First-principles data

Within optB88-vdW, NbW3Se2S2Te4 (space group #6) is found to have an alloy formation enthalpy from the Pm parent compounds NbW3Se4Te4 and NbW3S4Te4 of -0.481 meV/atom.
Within r²SCAN, ordered Mg0.5Zn0.5O (space group #123) is found to have an alloy formation enthalpy from the Fm-3m parent compounds MgO and ZnO of -4.591 meV/atom.
A neutral v(Pt) center in PtTe (space group #166) (under -1% of biaxial strain in the (0001) plane, 28-atom cell) was studied in GGA-PBEsol, where its average DOS within approximately ±0.4 eV of the Fermi level equals 0.476 states/eV per atom.
Si2GeC (space group #115) was studied in revPBE (remark: doubtful: the cell and its end members may not have kept one structure), where its alloy formation enthalpy from the F-43m parent compounds SiGe and SiC equals 440.0 meV/atom.